[DFT-PBEsol] Hf₅TiC₆ [P4/mmm], substitutional Zr on the Hf site (Zr_Hf) (site 3 of 3), 1 in 20: substitution energy = 0.20 eV
[DFT (r2SCAN)] Ga₅AlP₅Sb [Pmm2], substitutional Sn on the P site (Sn_P) (site 2 of 5), 1 in 20 (remark: doubtful): net spin moment of the cell = 0.261 μB, largest spin moment on one atom = 0.030 μB
[MS-PBEl] ScPt₆In [P4/mmm], substitutional Ge on the In site (Ge_In), 1 in 4 (remark: doubtful: it includes the strain energy of another functional's geometry): substitution energy = 0.41 eV
[hybrid DFT (HSE06)] Cu2HgBr3I [P1]: computed widest gap near the Fermi level = 1.596 eV, computed gap between filled and empty levels = 1.596 eV
[MEAM (force field)] Mn [R-3m], (10-11) surface, 10.6 Å film: surface energy = 1.38 J/m²
[DFT-PBEsol] Ti₄Zn [I4/mmm], substitutional Nb on the Ti site (Nb_Ti) (next to 12 Ti), 1 in 20: density of states within about 0.4 eV of the Fermi level = 1.211 states/eV per atom
[DFT (r2SCAN)] Sr₂Co₂O₅ [Cm], substitutional Rh on the Co site (Rh_Co) (site 1 of 2), 1 in 8 (remark: doubtful): substitution energy = 0.71 eV
[HSE03] CaMg₅Al₂ [C2/m]: volume = 23.4 Å³ per atom
[WC] FeB [Pnma], (001)-oriented surface, 5.9 Å film: work function = 4.82 eV; vs lab value: FeB (Pnma): work function 3.6 eV
[r²SCAN+SOC] LaCoNiAs2 [Cmme]: density of states within about 0.4 eV of the Fermi level = 0.571 states/eV per atom
[DFT (r2SCAN)] Au₄Zn [R3̄m], (101̄1)-oriented surface, 10.0 Å film: surface energy = 0.89 J/m²
[rev-vdW-DF2] MgLa₂InN [P4/mmm], neutral Mg monovacancy (V_Mg), 30-atom cell: density of states within about 0.4 eV of the Fermi level = 0.541 states/eV per atom
[DFT (LDA)] Ti₂MnTe₆ [C2/m] (remark: doubtful: it includes the strain energy of another functional's geometry): formation energy = -0.52 eV per atom
[HSE12] FeSi₄As₄ [P1]: computed band gap = 1.90 eV
[vdW-DF-C09] Ag₃Sn [Pm3̄m], substitutional Au on the Ag site (Au_Ag), 1 in 24 (remark: doubtful): density of states within about 0.4 eV of the Fermi level = 0.283 states/eV per atom
[DD-r²SCANH] Mg₂SiO₄ [Fd3̄m], substitutional Cd on the Si site (Cd_Si), 25% Cd (remark: doubtful: the cells may differ in a second way, such as a distortion that only some of them made, so their differences needn't come from the stated change): computed widest gap near the Fermi level = 3.532 eV, computed gap between filled and empty levels = 3.532 eV; vs lab value: undoped Mg2SiO4 (forsterite, olivine, Pnma): band gap 8.8 eV (approximate)